Computed values

We ran HSE06 on the point defect N_O in polar orthorhombic hafnium oxide (Pca2_1) (on O bonded to 4 Hf at 2.18 Å on average, magnetization 1 μB per cell at charge 0 and 0 μB per cell at charge -1, not the lowest-energy form at charge 0) and found that its ΔQ (0/-1) is 3.33 amu^½ Å and its largest single-atom relaxation between charge states 0 and -1 is 0.13 Å.